Computed values

## BaLa2Ni in R3m
DFT (r2SCAN) results
ε<sub>1</sub> at 633 nm: -5.0
ε<sub>2</sub> at 633 nm: 15

## Ba2Pd6GeSb in C2/m
DFT (r2SCAN) results
ε<sub>1</sub> at 633 nm: 2.4
ε<sub>2</sub> at 633 nm: 18

## LaAgAl in C2/m
DFT (r2SCAN) results
ε<sub>1</sub> at 633 nm: -2.5
ε<sub>2</sub> at 633 nm: 20

## Na3N in P6/mmm
DFT (r2SCAN) results
ε<sub>1</sub> at 633 nm: 4.3
ε<sub>2</sub> at 633 nm: 4.4

## Mg<sub>5</sub>Au<sub>3</sub>Zn in P6<sub>3</sub>/mcm
DFT (r2SCAN) results
ε<sub>1</sub> at 633 nm: -25
ε<sub>2</sub> at 633 nm: 14

## VCoB in Cmcm
DFT (r2SCAN) results
ε<sub>1</sub> at 633 nm: 3.8
ε<sub>2</sub> at 633 nm: 23

## NiPd2Pt2 in I4/mmm
DFT (r2SCAN) results
ε<sub>1</sub> at 633 nm: -18
ε<sub>2</sub> at 633 nm: 20

## Ca<sub>2</sub>ZnSi in P2<sub>1</sub>/m
DFT (r2SCAN) results
ε<sub>1</sub> at 633 nm: -2.5
ε<sub>2</sub> at 633 nm: 18